A (110)-oriented surface of tetragonal CaYRh₂ [P4/mmm] (9.5 Å slab) was studied in r2SCAN+D3(BJ)-ATM, where its γ_surf equals 1.49 J/m2.

The (111) surface of Cs2NpBr6 [Fm-3m] (6.3 Å film) was studied in PET-OMat-S (machine-learned potential), where its γ_surf equals 0.03 J/m2.

Within HSE06 hybrid DFT, a (110)-oriented surface of tetragonal Pd₈Sn [I4/mmm] (11.7 Å slab) (remark: doubtful: it includes the strain energy of another functional's geometry) is found to have a γ_surf of 1.42 J/m2.

Within r2SCAN+SOC, the (110) surface of PdCuAl2 [Fm-3m] (6.4 Å film) (remark: doubtful: it includes the strain energy of another functional's geometry) is found to have a γ_surf of 1.26 J/m2.

A (100)-oriented surface of tetragonal AgCuTeO [P4/nmm] (3.8 Å slab) was studied in SG4, where its γ_surf equals 0.31 J/m2.

The (010) surface of orthorhombic MnNiGe [Pnma] (5.4 Å film) was studied in r2SCAN meta-GGA, where its γ_surf equals 1.70 J/m2.

Within HSE06 hybrid DFT, a (101)-oriented surface of tetragonal Sc₅Si₃ [I4/mcm] (9.5 Å slab) (remark: doubtful: it includes the strain energy of another functional's geometry) is found to have a γ_surf of 1.34 J/m2.

Within HSEsol, the (100) surface of Ag2GeSTe2 [Cmc21] (6.5 Å film) (remark: doubtful: it includes the strain energy of another functional's geometry) is found to have a γ_surf of 0.16 J/m2.

A (101)-oriented surface of tetragonal SrRhGa [P4/nmm] (3.7 Å slab) was studied in HSE06 hybrid DFT (remark: doubtful: it includes the strain energy of another functional's geometry), where its γ_surf equals 0.91 J/m2.

A (010)-oriented surface of orthorhombic Sr₂Zn₃O₅ [Immm] (6.3 Å slab) was studied in DFT (PBEsol), where its γ_surf equals 0.79 J/m2.

The (101) surface of Ti4WMn5 [P4/mmm] (11.6 Å film) was studied in DFT (PBEsol), where its γ_surf equals 3.03 J/m2.

The (100) surface of MgCuZn2Se4 [I-42m] (5.6 Å film) was studied in r2SCAN meta-GGA, where its γ_surf equals 1.02 J/m2.

Within MACE-MPA-0 (machine-learned potential), a (110)-oriented surface of monoclinic Ag₄Zn₂Ga₅ [C2/m] (8.7 Å slab) is found to have a γ_surf of 0.60 J/m2.

Within PET-MAD-S 1.6 (machine-learned potential), a (110)-oriented surface of tetragonal Ca₄YSe₅ [I4/mmm] (11.6 Å slab) is found to have a γ_surf of 0.45 J/m2.

Within r2SCAN meta-GGA, a (100)-oriented surface of tetragonal CsK₂OsO₄ [I4̄m2] (12.8 Å slab) is found to have a γ_surf of 0.35 J/m2.

Within r2SCAN+rVV10, a (110)-oriented surface of tetragonal HgZnTe₂ [I4̄2d] (11.1 Å slab) is found to have a γ_surf of 0.35 J/m2.